Simulation summary

1. inward diffusion of H at the Si-terminated TaSi2(10-12) surface, 1.0 H atoms/nm², from its most stable site on the surface to that up to 2.15 Å deep, no tunneling: r²SCAN+rVV10 + harmonic transition-state theory on rescaled rev-vdW-DF2 geometries and vibrations (remark: not checked against measurements) log₁₀(k/s⁻¹) at 200 °C 1.8, log₁₀(k/s⁻¹) at 300 °C 3.8, log₁₀(k/s⁻¹) at 400 °C 5.2
2. outward H diffusion at Pd(111), absorbed H (up to 2.15 Å deep) to adsorbed, each in its lowest-energy site, 1.7 atoms/nm², over-barrier hopping only: BEEF-vdW + harmonic transition-state theory on rescaled rev-vdW-DF2 geometries and vibrations (remark: almost no barrier, so only a formal rate) log₁₀(k/s⁻¹) at 200 °C 12.8, log₁₀(k/s⁻¹) at 300 °C 12.8, log₁₀(k/s⁻¹) at 400 °C 12.9
3. gas-phase reaction CH3NHCH2CH2N(CH3)CH3 → CH3N(CH3)CH2CH2NCH2 + H2: transition-state theory on PBE0-D3(BJ) with Lindemann falloff (remark: the same calculation in ωB97M-V missed its lab check on main-group rates) base-10 logarithm of the reaction rate constant in s⁻¹ at 300 °C in N2 at 100 Pa -13.1
4. outward H diffusion at Mo(110), absorbed H (up to 2.15 Å deep) to adsorbed, each in its lowest-energy site, 1.8 atoms/nm², over-barrier hopping only: rev-vdW-DF2 + harmonic transition-state theory (remark: almost no barrier, so only a formal rate) log₁₀(k/s⁻¹) at 200 °C 13.0, log₁₀(k/s⁻¹) at 300 °C 13.1, log₁₀(k/s⁻¹) at 400 °C 13.1
5. gas-phase reaction Al(CH3CH(CH3)O)Cl2 → Al(CH3)Cl2 + CH3CHO: transition-state theory on ωB97M-V//PBE0-D3(BJ) with Lindemann falloff (remark: this method missed its lab check on main-group rates; the saddle lies below the separated products) base-10 logarithm of the reaction rate constant in s⁻¹ at 300 °C in N2 at 100 Pa 0.4
6. the gas-phase reaction Al(EtCp)(CH3)2 → Al(cyclo[C(CH2CH2)CHCHCHCH])(CH3) + CH4: transition-state theory on ωB97M(2)//PBE0-D3(BJ) with Lindemann falloff (remark: the same calculation in ωB97M-V missed its lab check on main-group rates) base-10 logarithm of the reaction rate constant in s⁻¹ at 300 °C in N2 at 100 Pa -7.6
7. non-crystalline SiCN hydrogenated to 39 at.% H (cell formula Si36N22C28H54), reaction Si-N + H2O → Si-OH + H-N of one molecule with one Si-N bond, one site selected for a low-lying product, d(Si–N) = 1.79 Å, ∠Si–N–Si = 112° and 127° involving this bond, attacked Si with 4 N neighbors, leaving N with 3 Si: transition-state theory on r²SCAN+rVV10 (remark: not checked against measurements; the glass is a bond-switching model; may be several orders of magnitude too high; no tunnelling or back reaction) log10 of the rate constant in s⁻¹ from the pre-reaction complex at 25 °C -4.0, log₁₀ of the pseudo-first-order rate constant per bond in s⁻¹, in equilibrium with gas at 1 bar and 25 °C -32.1
8. outward H diffusion at Cu(110), 1.8 H/nm², most stable site at depth 2.15–4.3 Å → most stable subsurface site at depth ≤ 2.15 Å, no tunneling correction: rev-vdW-DF2 + harmonic transition-state theory log₁₀(k/s⁻¹) at 200 °C 8.8, log₁₀(k/s⁻¹) at 300 °C 9.5, log₁₀(k/s⁻¹) at 400 °C 10.0
9. the gas-phase reaction SiCl2I2 → SiCl2 + I2: transition-state theory on ωB97M-V//PBE0-D3(BJ) with Lindemann falloff (remark: this method missed its lab check on main-group rates; the program warned about an electronic state) base-10 logarithm of the reaction rate constant in s⁻¹ at 300 °C in N2 at 100 Pa -15.3
10. glassy Al2O3, reaction Al-O + H2 → Al-H + H-O of one molecule with one Al-O bond, single reaction site chosen for low ETS and low E_product, 1.83 Å bond, first shell of attacked Al: 5 O, of leaving O: 3 Al, θ at O = 118° and 148° relative to the bond: transition-state theory on r²SCAN+rVV10 (remark: not checked against measurements; a learned potential made the glass; other bonds change too; the search is unsure in glasses with a metal; no tunnelling or back reaction) log10 of the rate constant in s⁻¹ from the pre-reaction complex at 400 °C 10.4, log10 of the rate constant in s⁻¹ from the pre-reaction complex at 900 °C 11.1
11. outward B diffusion at Pt(111), 2.1 B atoms/nm², from the most stable subsurface site within 2.15 Å of the surface to the most stable surface site: r²SCAN+rVV10 + harmonic transition-state theory on rescaled rev-vdW-DF2 geometries and vibrations (remark: not checked against measurements) log₁₀(k/s⁻¹) at 200 °C 8.5, log₁₀(k/s⁻¹) at 300 °C 9.3, log₁₀(k/s⁻¹) at 400 °C 9.8
12. O diffusion toward the bulk at the Ir(111) surface, θ_O = 5.2 nm⁻² (3 atoms/cell), least-bound adatom, IS: lowest on-surface minimum, FS: lowest subsurface minimum at depth ≤ 2.15 Å, rest of the adlayer still adsorbed: r²SCAN+rVV10 + harmonic transition-state theory on rescaled rev-vdW-DF2 geometries and vibrations (remark: not checked against measurements; rough, as the saddle is mainly a motion of other atoms) log₁₀(k/s⁻¹) at 200 °C -20.6, log₁₀(k/s⁻¹) at 300 °C -14.8, log₁₀(k/s⁻¹) at 400 °C -10.7
13. the gas-phase reaction SiF(CH3)3 → SiF(CH2)(CH3) + CH4: transition-state theory on CCSD(T)//PBE0-D3(BJ) with Lindemann falloff (remark: the same calculation in ωB97M-V missed its lab check on main-group rates) base-10 logarithm of the reaction rate constant in s⁻¹ at 300 °C in N2 at 100 Pa -20.4
14. outward diffusion of O at the Si-terminated MnP-type RhSi(011) surface, axes b < a < c, 1.3 O atoms/nm², from its most stable site 2.15 to 4.3 Å deep to that up to 2.15 Å deep: RPBE + harmonic transition-state theory on rescaled rev-vdW-DF2 geometries and vibrations (remark: not checked against measurements; a whole plane shifted sideways, so it may depend on the slab's size) log₁₀(k/s⁻¹) at 200 °C 11.2, log₁₀(k/s⁻¹) at 300 °C 11.5, log₁₀(k/s⁻¹) at 400 °C 11.7
15. the gas-phase reaction SiBr3N(CH3)2 → CH3NCH2 + SiHBr3: transition-state theory on ωB97M-V//PBE0-D3(BJ) with Lindemann falloff (remark: this method missed its lab check on main-group rates) base-10 logarithm of the reaction rate constant in s⁻¹ at 300 °C in N2 at 100 Pa -15.3
16. amorphous HfO2, reaction Hf-O + NH3 → Hf-NH2 + H-O of one molecule with one Hf-O bond, at one 2.25 Å bond picked as typical, with the attacked Hf bonded to 6 O, and the leaving O to 3 Hf at angles of 106° and 140° to the bond: transition-state theory on r²SCAN+rVV10 (remark: not checked against measurements; a learned potential made the glass; other bonds change too; the search is unsure in glasses with a metal; includes the molecule's move from another atom, where it may react more easily; the attacked bond doesn't fully break; no tunnelling or back reaction) log10 of the rate constant in s⁻¹ from the pre-reaction complex at 400 °C 0.6, log10 of the rate constant in s⁻¹ from the pre-reaction complex at 900 °C 5.9
17. gas-phase reaction Hacac → CH3CCC(CH3)O + H2O, Hacac: acetylacetone (enol): transition-state theory on ωB97M-V//PBE0-D3(BJ) with Lindemann falloff (remark: this method missed its lab check on main-group rates) base-10 logarithm of the reaction rate constant in s⁻¹ at 300 °C in N2 at 100 Pa -19.5
18. gas-phase reaction BHF2 → BF + HF: transition-state theory on r²SCAN-D4//PBE0-D3(BJ) with Lindemann falloff (remark: the same calculation in ωB97M-V missed its lab check on main-group rates) base-10 logarithm of the reaction rate constant in s⁻¹ at 300 °C in N2 at 100 Pa -25.7
19. low-k organosilicate glass (SiCOH) with a 1:1 CH3:Si ratio (Si22C22O33H66 supercell), reaction Si-O + H2 → Si-H + H-O of one molecule with one Si-O bond, single typical site: bond length 1.64 Å, Si under attack with 2 O and 2 C neighbors, departing O with 2 Si neighbors and a bond angle of 149°: transition-state theory on r²SCAN+rVV10 (remark: not checked against measurements; the glass is a bond-switching model; may be several orders of magnitude too high; no tunnelling or back reaction) log10 of the rate constant in s⁻¹ from the pre-reaction complex at 25 °C -34.3, log₁₀ of the pseudo-first-order rate constant per bond in s⁻¹, in equilibrium with gas at 1 bar and 25 °C -39.9
20. organosilicate glass (SiCOH) in porous form (methyl:Si = 2:3, cell formula Si27C18O45H54), reaction Si-CH3 + HF → Si-F + CH4 of one molecule with one Si-CH3 bond, one bond chosen as representative, 1.84 Å long, coordination 3 O + 1 C at the attacked Si and 3 H + 1 Si at the leaving C, angles to the bond at that C 110°, 111°, 112°: transition-state theory on r²SCAN+rVV10 (remark: not checked against measurements; the glass is a bond-switching model; may be several orders of magnitude too high; no tunnelling or back reaction) log10 of the rate constant in s⁻¹ from the pre-reaction complex at 25 °C -18.9, log₁₀ of the pseudo-first-order rate constant per bond in s⁻¹, in equilibrium with gas at 1 bar and 25 °C -18.9
21. gas-phase reaction Al(N(CH3)2)2(EtCp) → AlH(N(CH3)2)(EtCp) + CH3NCH2: transition-state theory on ωB97M-V//PBE0-D3(BJ) with Lindemann falloff (remark: this method missed its lab check on main-group rates) base-10 logarithm of the reaction rate constant in s⁻¹ at 300 °C in N2 at 100 Pa -3.4
22. gas-phase reaction CH3CH(OH)CH2NCH2 → CH3CHCHNCH2 + H2O: transition-state theory on ωB97M(2)//PBE0-D3(BJ) with Lindemann falloff (remark: the same calculation in ωB97M-V missed its lab check on main-group rates) base-10 logarithm of the reaction rate constant in s⁻¹ at 300 °C in N2 at 100 Pa -10.7
23. gas-phase reaction CH3CH2NHCH3 → CH3NH2 + C2H4: transition-state theory on r²SCAN-D4//PBE0-D3(BJ) with Lindemann falloff (remark: the same calculation in ωB97M-V missed its lab check on main-group rates) base-10 logarithm of the reaction rate constant in s⁻¹ at 300 °C in N2 at 100 Pa -11.3
24. gas-phase reaction Si(CH3)3(OCH(CH2N(CH3)2)(CH3)) → CH3CHCHN(CH3)CH3 + Si(CH3)3(OH): transition-state theory on PBE0-D3(BJ) with Lindemann falloff (remark: the same calculation in ωB97M-V missed its lab check on main-group rates) base-10 logarithm of the reaction rate constant in s⁻¹ at 300 °C in N2 at 100 Pa -9.2